Formula; Symmetry; Theory; Result
SrSnN2; I-42d; DFT-r2SCAN; "zz component of the N electric-field-gradient tensor in its principal axis system 3.92 ×10²¹ V/m²; EFG asymmetry parameter η at the N site 0.59; N quadrupolar coupling magnitude 1.94 MHz; highest NQR transition frequency for N 1.74 MHz"
K3LaAc2S6; C2/m; DFT-HSE06; computed Eg 3.66 eV
BiCu2O2(AsO4); Pnma; r2SCAN+U; "average net Bader charge per Bi atom 2.00 e; average net Bader charge per Cu atom 1.23 e; average net Bader charge per As atom 2.81 e; average net Bader charge per O atom -1.21 e"
nitrogen; R-3c; r2SCAN+rVV10; average Bader volume of N 19.5 Å³
SrCa2Mg2Ga2; R-3m; DFT-r2SCAN; computed Eg 0.00 eV
Mg4Pd5Bi4; R3m; DFT-r2SCAN; "average Bader volume of Mg 6.7 Å³; average Bader volume of Pd 25.3 Å³; average Bader volume of Bi 30.7 Å³"
TaRuPdPt; Pmmm; DFT-r2SCAN; "imaginary part of the interband dielectric function at 0.5 eV 25; imaginary part of the interband dielectric function at 0.75 eV 32; imaginary part of the interband dielectric function at 1 eV 37; imaginary part of the interband dielectric function at 1.25 eV 33; imaginary part of the interband dielectric function at 1.5 eV 34; imaginary part of the interband dielectric function at 2 eV 43"
C7H5CdN3S2; P21/c; r2SCAN+rVV10 shifted to the HSE06 gap; "energy at which direct absorption first reaches 1 per micrometre 4.50 eV; computed blueshift of the absorption onset from the bandgap 0.18 eV; energy at which direct absorption first reaches 10 per micrometre 5.07 eV; direct contribution to the absorption coefficient at 589 nm 0.00 per μm; ideal solar cell efficiency η (thickness L = 0.5 μm, direct absorption) 0.0 %"
Sn4SF6; Cmc21; r2SCAN+rVV10; "effective hole mass along the crystallographic c axis 1.2 mₑ; hole effective mass along [010] 1.2 mₑ; a-axis hole mass mh,a 3.2 mₑ"
Sr2IrIn8; P4/mmm; DFT-r2SCAN; "real part of the dielectric function at 633 nm -19; dielectric loss factor ε″ at 633 nm wavelength 24"
RbCuUS3; Cmcm; DFT-r2SCAN; magnetization 0.15 T
C14H8S2; P21/c; r2SCAN+rVV10; "hole effective mass along [010] 3.0 mₑ; hole effective mass mh* at 5° from the (100) normal 14 mₑ; mh at 5° to [001] 49 mₑ"
Ti2Ta2Rh; I4/mmm; DFT-r2SCAN; "NN Ti–Rh separation 2.72 Å; minimum Ta–Ta interatomic distance 2.80 Å"
BaPdAl; P213; DFT-r2SCAN; "average Bader volume of Ba 29.4 Å³; average Bader volume of Pd 36.7 Å³; average Bader volume of Al 17.1 Å³"
Sr4Cu3Mn2O4Se4; C222; DFT-r2SCAN; ΔHf -1.85 eV per atom
BiCu6O8Br; Fm-3m; r2SCAN+U; magnetization M 0.00 μB/atom
MnCu3Zn12; P4/mmm; DFT-r2SCAN; local magnetic moment on Mn 3.50 Bohr magnetons
ZnInAlTe2Se2; P1; r2SCAN+rVV10; "In quadrupolar coupling magnitude 31.3 MHz; highest NQR transition frequency for In 5.16 MHz; zz component of the Al electric-field-gradient tensor in its principal axis system 0.35 ×10²¹ V/m²; EFG asymmetry parameter η at the Al site 0.66; Al quadrupolar coupling magnitude 1.25 MHz; highest NQR transition frequency for Al 0.351 MHz"
Ag3TiS4; I-42m; DFT-r2SCAN; "average Bader volume of Ag 21.4 Å³; average Bader volume of Ti 10.5 Å³; average Bader volume of S 26.8 Å³"
TlAgHgF6; P42nm; DFT-r2SCAN; "imaginary part of the interband dielectric function at 0.5 eV 0.72; imaginary part of the interband dielectric function at 0.75 eV 0.66; imaginary part of the interband dielectric function at 1 eV 0.62; imaginary part of the interband dielectric function at 1.25 eV 0.61; imaginary part of the interband dielectric function at 1.5 eV 0.63; imaginary part of the interband dielectric function at 2 eV 0.92"
RaTa2V2O11; R-3m; r2SCAN shifted to the HSE06 gap; "refractive index at 589 nm (E ⊥ c) 2.05; index of refraction along c at a wavelength of 589 nm 2.06"
Ti5Au2Si2; Cmce; DFT-r2SCAN; "minimum Si–Si interatomic distance 2.35 Å; NN Ti–Si separation 2.52 Å; NN Ti–Au separation 2.69 Å"
K2AgFeF6; R-3; r2SCAN+U; magnetization M 0.00 μB/atom
ScMg4Pt15; P4/mmm; DFT-r2SCAN; worst-axis ρ0λ 13.3 ×10⁻¹⁶ Ω m²
ZnBeS2; P3m1; DFT-r2SCAN; "B/G ratio 1.84; longitudinal sound velocity vL 6.60 km/s; transverse wave speed cT 3.70 km/s; average elastic wave velocity vm 4.12 km/s; θD 477 K; minimum lattice thermal conductivity κ_min 1.2 W m⁻¹ K⁻¹"
Sr3In8; Immm; DFT-r2SCAN; "imaginary part of the interband dielectric function at 3 eV 14; imaginary part of the interband dielectric function at 5 eV 4.3"
La8Sb3Te4Se; R-3m; r2SCAN+rVV10; "lightness (L*) 58; redness (a*) 0.00; b* -5; chroma (C*ab) 5"
Sc2Fe3Sn; P63/mmc; DFT-r2SCAN; DOS at the Fermi level 0.35 per eV per atom
YScNi2; P4/mmm; DFT-r2SCAN; "real part of the dielectric function at 633 nm -1.2; dielectric loss factor ε″ at 633 nm wavelength 9.2"
Zr2TiRh2In3; Amm2; DFT-r2SCAN; "imaginary part of the interband dielectric function at 3 eV 15; imaginary part of the interband dielectric function at 5 eV 11"
Ti2TaMo; Immm; DFT-r2SCAN; "plasma energy ħω_p 4.74 eV; square root of the mean-square Fermi velocity 3.64 ×10⁵ m/s; figure of merit ρ0λ 8.59 ×10⁻¹⁶ Ω m²; ωp,min 3.65 eV; largest principal plasma frequency 5.68 eV; electrical resistivity times electron mean free path (ρ·λ) for transport along the best axis 5.63 ×10⁻¹⁶ Ω m²"
Ba5In2Sn; I4/mcm; DFT-r2SCAN; "worst-axis ρ0λ 175 ×10⁻¹⁶ Ω m²; current spin polarization 43 %"